Simulation summary

r2SCAN+rVV10 with HSE06 band edges run on Sr₂GaAlSe₅ (Cmc2₁), Li_Sr center, Wyck. 4a, frac. coords. 0 0.12 0 (remark: further charges may be stable) finished: unpaired-electron count n_unp at a net charge of 0 = 1, unpaired-electron count n_unp at a net charge of -1 = 0.00
r2SCAN with HSE06 band edges run on NaPbB₅O₉ (P2₁/c), Fe_Na center (remark: further charges may be stable) finished: unpaired-electron count n_unp at a net charge of +2 = 5, unpaired-electron count n_unp at a net charge of +1 = 4, unpaired-electron count n_unp at a net charge of 0 = 3, unpaired-electron count n_unp at a net charge of -2 = 3, unpaired-electron count n_unp at a net charge of -3 = 2